DFT results

RPBE//rev-vdW-DF2 gives SiF2CH3(ads) → SiFCH3(ads) + F(ads) on Ni-terminated δ-Ni2Si(100) (axes b < a < c) (remark: not checked against measurements) a reaction energy relative to isolated adsorbed species, without coadsorbate interactions of 0.71 eV.

unimolecular rate theory on ωB97M(2)//PBE0-D3(BJ) predicts that gaseous WOBr4 (partial pressure 10 Pa in 100 Pa of N2) (remark: the same calculation in ωB97M-V missed its lab check on main-group rates) has an upper bound on the total one-step unimolecular decomposition rate constant, as log10(k/s⁻¹), at 100 °C of -11.6, an upper bound on the total one-step unimolecular decomposition rate constant, as log10(k/s⁻¹), at 200 °C of -6.0, an upper bound on the total one-step unimolecular decomposition rate constant, as log10(k/s⁻¹), at 300 °C of -2.6, an upper bound on the total one-step unimolecular decomposition rate constant, as log10(k/s⁻¹), at 400 °C of -0.4 and a T(k_tot,upper = 0.01 s⁻¹) for one-step unimolecular decomposition of 325 °C.

r2SCAN+rVV10 gives the reaction O-H* + HfCl4 → O-HfCl3* + HCl at a full inhibitor layer of trimethoxy(propyl)silane (bound by Si(nPr)(OMe)3 + H* → SiC5H13O2* + CH4O; 2.8 per nm²), less one molecule per cell, on a-SiO2 with a surface OH coverage of 4.1 per nm² (A = 1.45 nm² per cell) (remark: not checked against measurements; an unconfirmed saddle; one patch of a glass that a learned potential made; the slab has a lower form) a transition-state level, with the zero of energy at the separated reactants of -0.81 eV, a reaction barrier from the adsorbed state of 0.46 eV and an increase in TS energy caused by the inhibitor, relative to the uninhibited surface, each at its best site of -0.08 eV.

r2SCAN+rVV10 gives the reaction Cl* + H* → HCl(g) (recombinative desorption) at neighbouring atoms of two dimers in one row (Si-Cl and Ge-H) on otherwise adsorbate-free Si0.75Ge0.25(001) 2×1 surface, epitaxially strained to Si (−1.0%) (A = 2.36 nm² per surface cell) (remark: not checked against measurements; one random arrangement of the alloy) an energy change of reaction, final state = separated products of 2.19 eV.

ωB97X-D3(BJ) predicts that gaseous ZnMe(OAc) (name: (acetato)(methyl)zinc) has a charge on the Zn atom from Hirshfeld population analysis (HPA) of 0.57 e, a Hirshfeld charge of the methyl ligand of -0.21 e and a Hirshfeld charge on the acetato ligand of -0.36 e.

r2SCAN+rVV10 predicts that one Ag atom on free-standing graphene with a six-atom hole (one ring) whose 6 rim atoms are replaced by O (where it lands, in a periodic sheet of 66 atoms) has a work function on the side with the atom of 3.80 eV.

rev-vdW-DF2 gives the reaction CoCp2* + H* → Co(Cp)* + CpH* on Al/Co-terminated CoAl(110) (remark: this method missed its lab check; the program warned about an electronic state; the path may rise further; a lower path, on which other bonds change too, may exist; only an estimate, as no saddle converged) a barrier height from the separately adsorbed reactants of 1.50 eV.

LAK + Boltzmann transport with a constant mean free path predicts that pyrite-type rhodium ditelluride (r²SCAN geometry) (remark: the same calculation in r2SCAN missed its lab check) has a 1/(e·abs(mean RH)) at 295 K of 3.49 ×10²² cm⁻³ and a ratio of Hall mobility to mean free path (in nm) at 295 K of 1.18 cm2/V·s.

r²SCAN predicts that Lu-substituted GaN in the rocksalt structure (Lu cation-site fraction 25%) (fully relaxed, single Ga36Lu12N48 SQS) (remark: not checked against measurements) has a unit-cell parameter a of 4.407 Å.

GGA-PBEsol predicts that FeB-type YPt (r2SCAN-relaxed structure, b < c < a) has a ballistic conductance per unit area across the (001) plane of 0.372 ×10¹⁵ S/m², a ballistic conductance per unit area across the (100) plane of 0.491 ×10¹⁵ S/m², a ballistic conductance per unit area across the (010) plane of 0.537 ×10¹⁵ S/m², a ballistic conductance per unit area across the (110) plane of 0.520 ×10¹⁵ S/m², a ballistic conductance per unit area across the (101) plane of 0.420 ×10¹⁵ S/m² and a ballistic conductance per unit area across the (011) plane of 0.463 ×10¹⁵ S/m².

ωB97X-D3(BJ) gives the saddle point for the gas-phase SiHCl3 + (CH3)2NNH2 → SiCl3NHN(CH3)2 + H2 protonolysis reaction (via the spin-singlet route) an unsigned imaginary frequency νi of 1515 cm^-1, a length of the extra silicon-hydrogen bond connecting the two reaction partners of 1.83 Å, a Mayer bond order for the additional inter-reactant Si-H bond of 0.20 and a Σq_Hirshfeld (atoms of reactant 1) of -0.19 e.

TASK gives a singly coordinated O bonded to one Al near the a-Al2O3/monolayer WSe2 interface (1.0 Å into the a-Al2O3 from interface 2) (remark: one site in one model; one charge is only metastable; a nearby site is lower; a lower state of another sort isn't counted; the defect moves or rebonds away from this site; the same calculation in HSE06 missed its lab check) a thermodynamic charge transition level ε(0/-1) relative to the valence band maximum of monolayer WSe2 of -0.83 eV.

scalar-relativistic r2SCAN predicts that the H–Bi pair (neutral atoms, isolated) (lowest unrestricted SCF solution located) has an expectation value of S² at a separation of 0.07 Å of 2.01, an expectation value of S² at a separation of 0.1 Å of 2.01, an expectation value of S² at a separation of 0.125 Å of 2.01, an expectation value of S² at a separation of 0.15 Å of 2.01, an expectation value of S² at a separation of 0.2 Å of 2.01 and an expectation value of S² at a separation of 0.25 Å of 2.01.

rev-vdW-DF2 gives the elementary step RuF5* → RuF4* + F* on the Ru/Si-terminated (110) surface of RuSi in the CsCl structure type (remark: this method missed its lab check) an Ea from the adsorbed reactant of 0.56 eV and a transition-state level on the energy profile, with the gas-phase reactant as zero of -3.60 eV.

CCSD(T)//ωB97X-D3(BJ) predicts that dissociative electron attachment to gas-phase Sr(allyl) yielding allyl⁻ and Sr (remark: not checked against measurements) has a thermodynamic energy threshold E_thr at 0 K of 1.02 eV.

GGA-PBEsol predicts that Heusler LuCu2In has an a-axis lattice constant of 6.448 Å. Experiment gives LuCu2In (Fm-3m) a = 6.509 Å (MnCu2Al type).